Calculated properties

non-polar orthorhombic HfO2 (space group Pbcn) doped with 3.12 cat.% Mg and charge-balanced by oxygen vacancies on 1.56% of oxygen sites (fully relaxed, single Hf31MgO63 SQS) was studied in DFT (PBEsol) (remark: not checked against measurements), where its shortest edge of the pseudocubic cell equals 4.909 Å, its middle edge of the pseudocubic cell equals 5.201 Å and its longest edge of the pseudocubic cell equals 5.699 Å.